Calculations on a (11-20)-oriented surface of Ga2 P1 Sb1 in P3m1, no. 156 (4.1 Å thick film) with HSE06 yield a CBM depth below vacuum of 3.52 eV.
With revTPSS, we obtain for a 2D sheet of S6 Sn2 Te1 in P-31m, no. 162 (4-layer) a CBM depth below vacuum of 4.93 eV.
Calculations on a 2D sheet of Mo2 S3 Te1 in P2/m, no. 10 (1L nanosheet) with rVV10 (remark: doubtful) yield a CBM depth below vacuum of 4.80 eV.
With HISS, we obtain for a (11-20)-oriented surface of Ba4 Br1 H1 N2 in R-3m, no. 166 (10.0 Å thick film) a CBM depth below vacuum of 1.09 eV.
Calculations on the (001) surface of Zn2WO4 in C2/c (8.7 Å film) with HSE06 (remark: doubtful: the cells may differ in a second way, such as a distortion that only some of them made, so their differences needn't come from the stated change) yield a CBM depth below vacuum of 2.99 eV.
With HSE06, we obtain for a 2D sheet of manganese disulfide a CBM depth below vacuum of 5.33 eV.
With HSE06, we obtain for the (100) surface of NaSr3Sb2H in Immm (4.7 Å film) a CBM depth below vacuum of 1.47 eV.
Calculations on a (100)-oriented surface of Cs1 Cu1 S1 in Cmcm, no. 63 (5.3 Å thick film) with r²SCAN+SOC yield a CBM depth below vacuum of 0.44 eV.
Calculations on a (100)-oriented surface of Al4 In1 N5 in I-4, no. 82 (3.5 Å thick film) with PBEsol yield a CBM depth below vacuum of 5.38 eV.
Calculations on a (110)-oriented surface of O4 Pt1 Sn1 in I41md, no. 109 (6.9 Å thick film) with LDA yield a CBM depth below vacuum of 6.85 eV.
With N12, we obtain for the (11-20) surface of KTe in P63/mmc (5.6 Å film) a CBM depth below vacuum of 1.95 eV.
Calculations on a 2D sheet of Bi1 Sc1 Te3 in R3m, no. 160 (2-layer) with r²SCAN+D3(BJ) (remark: doubtful) yield a CBM depth below vacuum of 5.21 eV.
Calculations on the (110) surface of HgZn2S3 in Cmc21 (7.6 Å film) with HSE12 yield a CBM depth below vacuum of 3.71 eV.
Calculations on a (010)-oriented surface of Pb3 S2 Se1 in P21/m, no. 11 (6.0 Å thick film) with r2SCAN yield a CBM depth below vacuum of 2.66 eV.
With HISS, we obtain for a (11-20)-oriented surface of Cl6 Na1 Tl2 Y1 in R-3, no. 148 (7.5 Å thick film) a CBM depth below vacuum of 2.23 eV.
Calculations on the (001) surface of PbAl2TiO6 in C2/c (8.3 Å film) with r²SCAN+rVV10 yield a CBM depth below vacuum of 3.60 eV.
With HSE06+D3, we obtain for a 2D sheet of F6 Mg1 Mo1 in C2/m, no. 12 (2-layer) a CBM depth below vacuum of 5.48 eV.
With MVS, we obtain for a (11-20)-oriented surface of calcium nitride in P-3m1, no. 164 (11.5 Å thick film) a CBM depth below vacuum of 1.55 eV.
Calculations on a (001)-oriented surface of Ba2 N3 Ta1 in C2/c, no. 15 (13.2 Å thick film) with PBEsol yield a CBM depth below vacuum of 1.83 eV.
Calculations on a (110)-oriented surface of Se4 Sn3 in C2/m, no. 12 (7.6 Å thick film) with PBEsol yield a CBM depth below vacuum of 4.71 eV.
With HSE06, we obtain for a slab model of the (100) surface of H2 I1 Na3 (~9 Å thick, indexed on the ordered crystal's axes) a CBM depth below vacuum of 0.97 eV.
With r2SCAN, we obtain for a (100)-oriented surface of Ge1 Sc2 Te4 in I-4m2, no. 119 (11.6 Å thick film) a CBM depth below vacuum of 4.21 eV.
Calculations on a 2D sheet of Ga2 S1 Se1 in R3m, no. 160 (3-layer) with rev-vdW-DF2 (remark: doubtful) yield a CBM depth below vacuum of 4.06 eV.
Calculations on a 2D sheet of C2 F6 O6 S2 Zn1 in R-3, no. 148 (2-layer) with HSE06+D3 yield a CBM depth below vacuum of 1.03 eV.
With r2SCAN, we obtain for a 2D sheet of Pd1 Se4 Sn1 in C2/m, no. 12 (1L nanosheet) a CBM depth below vacuum of 5.18 eV.
With N12-SX, we obtain for a (010)-oriented surface of Cs2 Sn1 Te4 Zn2 in C2/m, no. 12 (6.7 Å thick film) a CBM depth below vacuum of 1.34 eV.
Calculations on a 2D sheet of Al1 Au1 Br3 Cl1 with TASK (remark: doubtful) yield a CBM depth below vacuum of 2.76 eV.
With PBEsol, we obtain for a (100)-oriented surface of Rb1 Sb1 Sr1 in P4/nmm, no. 129 (8.4 Å thick film) a CBM depth below vacuum of 2.64 eV.
Calculations on a (010)-oriented surface of Bi3 P1 S3 in P21/m, no. 11 (8.1 Å thick film) with HSE06 yield a CBM depth below vacuum of 4.15 eV.
Calculations on the Bi_{Sb}^{×} defect in a sheet of Bi1 Sb1 Te3 (20-atom simulation cell) with PBEsol yield a CBM depth below vacuum of 4.34 eV.
Calculations on a (11-20)-oriented surface of In1 Se3 Y1 in R3c, no. 161 (10.6 Å thick film) with HSE06 yield a CBM depth below vacuum of 4.59 eV.
With HSE06, we obtain for a (110)-oriented surface of Cu2 S1 Se2 Sn1 in Cmc21, no. 36 (5.9 Å thick film) a CBM depth below vacuum of 4.42 eV.